Calculated properties

## Sr4AsI5 (C2/m)
HSE06 results
total magnetic moment per atom: 0.00 μB per atom

## Sc6CoSb2 (P-62m, hexagonal)
r2SCAN+rVV10 results
principal plasma energy ratio ħω_p,mid/ħω_p,max: 0.54
flat-surface absorptance averaged over the solar spectrum: 52 %
visible light transmittance of a film 200 nm thick: 0.00 %
−ε′/ε″ (555 nm): 0.00
555 nm reflectivity: 42 %
difference in %R between polarizations (λ = 555 nm): 4 points

## Ti2Mo4Si5 (Ibam, orthorhombic)
r2SCAN, for the best-conducting or the mean polarisation results
remark: above a zero of ε1 at 1.10 eV that is too damped to count
first plasmon energy E_p (best-conducting or mean polarisation): 20.91 eV

## chalcopyrite LiGaTe2 (I-42d)
HSE06 with spin-orbit coupling results
difference between the direct and fundamental band gaps (HSE06+SOC): 0.09 eV
E_g(HSE06) − E_g(HSE06+SOC): 0.31 eV

## Zr5AlSb3 (P6_3/mcm, hexagonal)
r²SCAN results
total magnetic moment per atom: 0.00 μB per atom

## NiP2O6 (C2/c, monoclinic)
r2SCAN+U results
K_0: 77 GPa

## monoclinic ZrMo2O8 (C2/c, monoclinic)
HSE06 results
ε(0): 13.5

## LiCaAs (Pnma, orthorhombic)
r2SCAN+rVV10 results
enthalpy of formation: -1.24 eV/atom

## YRh3C (Pm-3m, cubic), (111) surface plane
r²SCAN results
work function: 4.45 eV

## BaRh3Ga2 (P6/mmm), (20-21) surface
r²SCAN results
work function: 3.48 eV

## SrAuO2 (C2/m, monoclinic)
PBEsol, with the gap widened to HSE06's results
high-frequency dielectric constant with the band gap corrected to the HSE06 value: 5.2
ε_static (E_g widened to the HSE06 value): 14.2

## Li2(OH)I (Pnma)
the Bethe-Salpeter equation (on r2SCAN's bands) results
lowest singlet exciton binding energy from the Bethe–Salpeter equation: 0.910 eV
ΔE_ST: 241.0 meV
lowest bright exciton oscillator strength for optimally polarised light: 8.4 per nm³
total oscillator strength f_tot of the first bright exciton: 2.81 per nm³
splitting between the lowest singlet and the first non-dark singlet: 0.000 meV
first bright exciton energy above S_1: 0.000 meV